Calculated properties

We ran DFT-PBEsol on C54 TiGe2 (+3% shear strain between [001] and [010]) and found that its mean nearest-neighbour distance is 2.605 Å, its minimum first-shell distance around Ti is 2.605 Å and its maximum first-shell bond length around titanium is 2.886 Å.

When MnRu3Pt2Pd2 (Pmmm, orthorhombic) (on the lattice of MnFe3Pt2Pd2) is calculated with DFT-PBEsol, the mean nearest-neighbour distance is 2.586 Å and the mean distance d_avg of the 12 nearest atoms from the Ru site is 2.657 Å.

When RuTi2 (Fm-3m, cubic) (on the lattice of CoTi2) is calculated with DFT-PBEsol, the mean nearest-neighbour distance is 2.474 Å and the mean distance d_avg of the 8 nearest atoms from the Ru site is 2.474 Å.

We ran DFT-PBE on Ir3Ni3GeSi2 (P-6) (-2.25% biaxial strain in the (0001) plane, other dimensions held) and found that its mean nearest-neighbour distance is 2.308 Å, its minimum first-shell distance around Ir is 2.393 Å and its maximum first-shell bond length around iridium is 2.956 Å.

We ran DFT-PBEsol on alpha-AlF3 (R-3c) (+2.25% shear strain between [1-100] and [11-20]) and found that its mean nearest-neighbour distance is 1.805 Å, its minimum first-shell distance around Al is 1.799 Å and its maximum first-shell bond length around aluminum is 1.817 Å.

When TaNb3C4 (C2/m, monoclinic) (on the lattice of TaNb3N4) is calculated with DFT (r2SCAN), the mean nearest-neighbour distance is 2.192 Å and the mean distance d_avg of the 6 nearest atoms from the C site is 2.210 Å.

When HfNbO4 (R-3m, rhombohedral) (on the lattice of HfTiO4) is calculated with DFT-PBEsol, the mean nearest-neighbour distance is 2.109 Å and the mean distance d_avg of the 8 nearest atoms from the Nb site is 2.113 Å.

We ran DFT-PBE on TaW3Si8 (C2/m, monoclinic) (+3% uniaxial strain along [100], other dimensions held) and found that its mean nearest-neighbour distance is 2.643 Å, its minimum first-shell distance around W is 2.626 Å and its maximum first-shell bond length around tungsten is 2.740 Å.

We ran PBE+D3(BJ) on Ag2Ga2SSe3 (P3m1, trigonal) (on the lattice of In2Ga2SSe3) and found that its mean nearest-neighbour distance is 2.495 Å and its mean distance d_avg of the 4 nearest atoms from the Ag site is 2.521 Å.

When W4GeSi7 (Pm) (+3.6% shear strain between [100] and [010]) is calculated with DFT-PBE, the mean nearest-neighbour distance is 2.601 Å, the minimum first-shell distance around W is 2.590 Å and the maximum first-shell bond length around tungsten is 2.709 Å.

When Fe2CoPd (Imm2) (on the lattice of Fe2CoNi) is calculated with DFT-PBE, the mean nearest-neighbour distance is 2.470 Å and the mean distance d_avg of the 12 nearest atoms from the Pd site is 2.526 Å.

When CuGaS2 (P3m1, trigonal) (-4.5% biaxial strain in the (0001) plane, other dimensions held) is calculated with DFT-PBE, the mean nearest-neighbour distance is 2.222 Å, the minimum first-shell distance around Cu is 2.226 Å and the maximum first-shell bond length around copper is 2.247 Å.

When 1T-HfS2 (P-3m1, trigonal) (+3% biaxial strain in the (0001) plane, other dimensions held) is calculated with PBE+D3(BJ), the mean nearest-neighbour distance is 2.566 Å, the minimum first-shell distance around S is 2.566 Å and the maximum first-shell bond length around sulfur is 2.566 Å.

We ran DFT-PBEsol on HfSnO4 (R-3m, rhombohedral) (on the lattice of HfTiO4) and found that its mean nearest-neighbour distance is 2.110 Å and its mean distance d_avg of the 8 nearest atoms from the Sn site is 2.125 Å.

When In2GaAlN4 (Pm, monoclinic) (+3.6% shear strain between [001] and [010]) is calculated with DFT-PBE, the mean nearest-neighbour distance is 1.988 Å, the minimum first-shell distance around N is 1.900 Å and the maximum first-shell bond length around nitrogen is 2.206 Å.

We ran DFT-PBE on NiAl (P-6m2, hexagonal) (on the lattice of NiPt) and found that its mean nearest-neighbour distance is 2.642 Å and its mean distance d_avg of the 12 nearest atoms from the Al site is 2.682 Å.